{"compound": "Ba4SbTe2F7", "space_group": "R3m", "method": "HSE06+D3", "computed E_gap [eV]": 0.96}